{"formula": "Mn4Si2B", "sg": "I4/mmm", "xc": "DFT (r2SCAN)", "magnetic moment per atom [μB per atom]": 0.0}
{"formula": "K2MoCrAs2", "sg": "P-6", "xc": "DFT (r2SCAN)", "remark": "the magnetic order is undecided", "magnetic moment per atom [μB per atom]": 0.1}
{"formula": "Mn6Cu3Ga", "sg": "P4/nmm", "xc": "DFT (r2SCAN)", "magnetic moment per atom [μB per atom]": 0.0}
{"formula": "InHfSbS5", "sg": "Pnma", "xc": "DFT (r2SCAN)", "magnetic moment per atom [μB per atom]": 0.0}
{"formula": "MgFe2O4", "sg": "R-3m", "xc": "DFT (r2SCAN)", "magnetic moment per atom [μB per atom]": 0.0, "expt.": "MgFe2O4 (spinel, Fd-3m): saturation moment per atom 0.157 μB"}
{"formula": "Tb2FeNiC2", "sg": "P42/mnm", "xc": "DFT (r2SCAN)", "remark": "4f moments left out", "magnetic moment per atom [μB per atom]": 0.0}
{"formula": "ordered Sn0.5Si0.5O2", "sg": "P21", "xc": "r2SCAN+rVV10", "magnetic moment per atom [μB per atom]": 0.0}
{"formula": "FeRhO2(SO4)", "sg": "P-1", "xc": "r2SCAN+U+rVV10", "magnetic moment per atom [μB per atom]": 0.0}